Calculated properties

Formula, Symmetry, System, Method, Remark, Result
4H-silicon carbide, -, "Ta_{C} defect, substitutional site 2a, coordination number 4 with Si ligands, mean bond length at the site 1.89 Å", DD-RSH-CAM, "spin-orbit coupling matters here, and is left out; less sure for a partly filled d or f shell", charge-state transition level (0/-) referenced to the VBM 2.86 eV; charge-state transition level (0/-) under the CBM 0.48 eV
a-Ta₂O₅ (4.7 OH/nm²), -, "tricarbonyl(trimethylenemethane)ruthenium adsorbed on a full inhibitor layer of acetic acid (bound by AcOH + OH* → C2H3O2* + H2O; 3.9 per nm²), A = 1.27 nm², P = 10 Pa", transition-state theory on HSE06-D3(BJ)//r2SCAN+rVV10, not checked against measurements; one patch of a glass that a learned potential made; the slab has a lower form; with estimated vibrations, "lg θeq for molecular adsorption at 250 °C, with no reactions considered -5.9"
amorphous ternary oxide containing indium and zinc in a mole ratio of 1 to 2, -, "O atom (bonded to 2 In and 2 Zn; 4.00 Å from the defect) at interstitial H (charge -1; as H on metal; nearest metals In at 1.9 Å, In at 1.9 Å, In at 3.1 Å, Zn at 3.1 Å and Zn at 3.2 Å)", r2SCAN, such values missed their lab check; a learned potential made the glass; usually not the lowest form at this charge, ¹⁷O quadrupole coupling C_Q (eQV_zz/h) -1.37 MHz; electric field gradient asymmetry parameter 0.41
vitreous Si₂N₂O, -, "reaction Si-O + NH3 → Si-NH2 + H-O of one molecule with one Si-O bond, cleavage of one 1.67 Å bond chosen for a low-lying product, between an attacked Si bonded to 2 O and 2 N and a leaving O bridging 2 Si at an angle of 89°", transition-state theory on r2SCAN+rVV10, not checked against measurements; a learned potential made the glass; a higher saddle may lie on the way; no tunnelling or back reaction, "log₁₀(k0/s⁻¹) at 25 °C, with the zero-point term absorbed into the prefactor k0 15.4; base-10 logarithm of the unimolecular rate constant in s⁻¹ for reaction of the pre-reactive complex at 400 °C -0.3; log10(r/s⁻¹) for the per-bond rate r at 400 °C and an equilibrium gas pressure of 1 bar -13.7; log₁₀(k0/s⁻¹) at 400 °C, with the zero-point term absorbed into the prefactor k0 14.1; base-10 logarithm of the unimolecular rate constant in s⁻¹ for reaction of the pre-reactive complex at 900 °C 5.5; log10(r/s⁻¹) for the per-bond rate r at 900 °C and an equilibrium gas pressure of 1 bar -5.8"
cobalt aluminide, No. 221, "Clᵢ defect, energetically preferred site, Cl with 4 Co and 2 Al neighbors", r2SCAN, "run without spin, though r2SCAN would give the crystal moments", smallest ħω of the three localized Cl modes in a rigid host lattice 41 meV; second-lowest of the three local vibrational mode energies of Cl (host atoms fixed) 56 meV; vibrational quantum hν of Cl in a rigid host (stiffest of three modes) 57 meV
gallium nitride, -, "Fᵢ–V_{Ga} center, charge -2, atom: F with 1 N at 1.47 Å, part of the defect", HSE06 ΔSCF on r2SCAN geometries, "such values missed their lab check, which had only other elements", F 1s BE shift referenced to the fluorine-on-nitrogen defect with charge +2 -2.71 eV
"aqueous cleavage of the Si-O bond of Si(CH3)-O at a corner of the cage Si4O6, whose other corners bear H (a cluster model of a low-k organosilicate) by HF", -, "microsolvated by 3 extra waters, 1 mol/L etchant, associative route", r2SCAN-D4/SMD//B3LYP-D4, this method missed its lab check, "ΔG‡ at 25 °C (maximum rise in G from the reactants or any prior minimum) 54.7 kJ/mol; log₁₀(k_TST/s⁻¹) per bond (25 °C, [etchant] = 1 M) 3.2"
Mo(N(CH3)2)(NH) adsorbed on Mo/N-terminated β-Mo2N(001), -, -, rev-vdW-DF2, this method missed its lab check, "ΔE_form (ref. Mo(s), CH₄(g), NH₃(g), H₂(g)) 0.73 eV"